Simulation summary

According to DFT-r2SCAN, Si2CGe (space group P-4m2) (-1% uniaxial strain along [100]) has a lattice constant c of 9.969 Å, a density of 3.898 g/cm³, a mean distance to the nearest neighbour of 2.104 Å, a shortest distance from Ge to its first shell of neighbours of 2.285 Å, a longest distance from Ge to its first shell of neighbours of 2.302 Å and a mean transverse strain of 0.219 %.
According to DFT (LDA), HgMg3Te4 (space group Amm2) (-1% uniaxial strain along [001]) has an energy relative to the unstrained cell of 0.204 meV/atom and a uniaxial stress, positive in tension of -0.194 GPa.
According to r2SCAN+SOC, Zr₆CN₅ (space group P-3m1, no. 164) has a volume of 12.2 Å³/atom.
According to MS-PBEl, LaZr₂Ga₂ intermetallic (space group I4/mmm, no. 139) has a calculated band gap of 0.00 eV.